First-principles data

Nb2RhGa (Pmmm), (110) surface, 6.9 Å film by DFT-PBEsol → mean nearest-neighbour (NN) spacing 2.682 Å, film thickness measured between the outermost atomic centers 5.172 Å, min. internuclear distance 2.626 Å